According to DFT-r2SCAN, Ru3CoCe2 (R-3m) has an intensity reflection coefficient at 450 nm of 62 %, an intensity reflection coefficient at 550 nm of 65 %, an intensity reflection coefficient at 633 nm of 66 % and an intensity reflection coefficient at 650 nm of 66 %.

At the r2SCAN+rVV10 shifted to the HSE06 gap level, Ca2TeI2 (P-3m1) shows a long-wavelength refractive index of 2.10, a high-frequency dielectric constant of 4.42, a refractive index at 589 nm of 2.19, a long-wavelength refractive-index anisotropy of 0.023, a 589 nm birefringence of 0.032 and an Abbe number Vd of 16.

At the r2SCAN+rVV10 level, NiNb2Se5 (Cmcm) shows a wavelength of the reflectance dip of 400 nm and a dip reflectivity R_dip of 29 %.

According to DFT-r2SCAN, TiNiCuAl (F-43m) (remark: metallic, and in good metals electrons carry most of the heat) has an electronic thermal conductivity from the Wiedemann–Franz law at 300 K of 22 W m-1 K-1, a K/G of 2.32, a compressional wave velocity of 6.42 km/s, a S-wave velocity VS of 3.36 km/s, a Debye velocity of 3.75 km/s, a T_Debye of 477 K and a lower limit of lattice thermal conductivity of 1.3 W m-1 K-1.

According to DFT-r2SCAN, Co2NbB (P2_1/c) (remark: metallic, and in good metals electrons carry most of the heat) has a K/G of 1.61, a compressional wave velocity of 7.19 km/s, a S-wave velocity VS of 4.19 km/s, a Debye velocity of 4.65 km/s, a T_Debye of 626 K and a lower limit of lattice thermal conductivity of 1.8 W m-1 K-1.

At the r2SCAN+rVV10 shifted to the HSE06 gap level, KHSO5·H2O (C2/c) shows a direct absorption onset at α = 1 μm⁻¹ of 7.27 eV, a theoretical onset energy in excess of the band gap Eg of 0.12 eV, a direct absorption onset at α = 10 μm⁻¹ of 8.22 eV, an optical absorption coefficient for vertical transitions at a wavelength of 589 nm of 0.00 per μm and an ideal solar cell efficiency for a 0.5 μm thick absorber with direct absorption only of 0.0 %.

According to DFT-r2SCAN, Rh3LaSb2 (C2/m) has a volume of 20.1 A^3/atom.

At the DFT-r2SCAN level, NbSnSe2 (R-3m) shows a Fermi-level density of states g(EF) in the presence of SOC of 0.39 per eV per atom.